{"formula": "Cs₂PNO₆", "sg": "Pm, No. 6", "xc": "PBEsol", "mean distance from the Cs site to its 12 nearest neighbours [Å]": 3.313}
{"formula": "NaLiV2O4", "sg": "P-3m1", "xc": "PBE", "lowest optical phonon at the zone centre (negative if imaginary) [cm⁻¹]": 93.65}
{"formula": "PZT 50/50", "sg": "P4mm, No. 99", "xc": "LDA", "calculated smallest direct gap [eV]": 1.880}
{"formula": "RuSi₂", "sg": "Fm3̄m, No. 225", "xc": "PBEsol", "density [g/cm³]": 5.849, "mean distance to the nearest neighbour [Å]": 2.438, "lattice constant a [Å]": 5.631, "mean distance from the Ru site to its 8 nearest neighbours [Å]": 2.438}
{"formula": "InBSb2", "sg": "R3m", "xc": "r²SCAN+D3(BJ)", "density of states within about 0.2 eV of the Fermi level [states/eV per atom]": 0.156, "mean Fermi velocity [10⁵ m/s]": 4.383}
{"formula": "Sc2Ge2Se5", "sg": "P-3m1", "xc": "rev-vdW-DF2", "density [g/cm³]": 4.955, "mean distance to the nearest neighbour [Å]": 2.717, "lattice constant a [Å]": 3.913, "lattice constant c [Å]": 15.93, "mean distance from the Se site to its first shell of neighbours [Å]": 2.772}
{"formula": "Ge₃Si₅", "sg": "Amm2, No. 38", "case": "(001) biaxial strain, ε = +3%", "xc": "Tersoff (force field)", "volume [Å³/atom]": 21.6}
{"formula": "HfMoN2", "sg": "P-3m1", "case": "-0.8% biaxial strain in the (11-20) plane", "xc": "PBEsol", "density of states within about 0.2 eV of the Fermi level [states/eV per atom]": 0.292, "mean Fermi velocity [10⁵ m/s]": 3.771}
{"formula": "Al₂CoNb", "sg": "I4̄m2, No. 119", "xc": "revPBE", "energy of formation [eV/atom]": -0.22}
{"formula": "Ga₃Ag₃Ca₂", "sg": "Pm, No. 6", "case": "(010) biaxial strain, ε = +3%", "xc": "LDA", "calculated band gap [eV]": 0.00}
{"formula": "MnFePtCo9", "sg": "P3m1", "case": "+1% biaxial strain in the (0001) plane", "xc": "SevenNet-0 (machine-learned potential)", "energy relative to the unstrained cell [meV/atom]": 2.204, "mean in-plane stress, positive in tension [GPa]": 3.071}
{"formula": "NaCl-type potassium bromide", "xc": "WC+SOC", "calculated band gap [eV]": 4.25, "experiment": "band gap = 7.5 eV (rock-salt, approximate)"}
{"formula": "HfSi₇C₈", "sg": "P3m1, No. 156", "xc": "HSE06@PBE", "calculated smallest direct gap [eV]": 2.087}
{"formula": "K3W4O12", "sg": "Im-3m", "case": "at 8 GPa", "xc": "r²SCAN", "volume [Å³/atom]": 12.0}
{"formula": "LaNi2Zn", "sg": "P63/mmc", "case": "-1.5% biaxial strain in the (10-10) plane", "xc": "PBE", "lattice constant c [Å]": 16.24, "density [g/cm³]": 8.151, "mean distance to the nearest neighbour [Å]": 2.627, "shortest distance from Ni to its first shell of neighbours [Å]": 2.499, "longest distance from Ni to its first shell of neighbours [Å]": 2.672, "strain normal to the (10-10) plane [%]": 1.429}
{"formula": "PdNi5Sn2", "sg": "Pmm2", "xc": "PET-OMat-S (machine-learned potential)", "lowest optical phonon at the zone centre (negative if imaginary) [cm⁻¹]": 89.45}